When interstitial In in amorphous La2O3 (charge +3, mean over cells' lowest sites) is calculated with DFT (r2SCAN) (remark: this method missed its lab check; a learned potential made the glass), the first-neighbour distance of the In atom is 2.09 Å.
When interstitial In in amorphous Zr2Al2O7 (charge 0, mean over cells' lowest sites) is calculated with DFT (r2SCAN) (remark: this method missed its lab check; a learned potential made the glass; charge or spin leaves the guest in some cells), the first-neighbour distance of the In atom is 2.21 Å.
We ran DFT (r2SCAN) on In dopant replacing Si at the Frank partial bounding an intrinsic stacking fault in Si (No. 227) (Burgers vector 1/3⟨111⟩, line along ⟨110⟩, fault plane (111), core structure: 5/7 ring, with every atom fourfold, one defect per 15.4 Å of line) and found that its shortest bond length of In at the dislocation core in the +1 charge state is 2.56 Å, its Loewdin partial charge of the indium atom at the dislocation core, for overall defect charge +1 is 0.19 e, its separation between the most favourable binding site and the centre of the dislocation core in charge state +1 is 2.1 Å and its Voronoi excess volume, before segregation, of its most favourable core site at charge +1 is 5.8 %.